First-principles data

As measured, CdS (P63mc) has a hole mass of 0.8 m_e (300 K). DFT (PBEsol) predicts that wurtzite CdS (P6_3mc, hexagonal) has a hole conductivity effective mass (directional harmonic mean) of 0.315 m₀.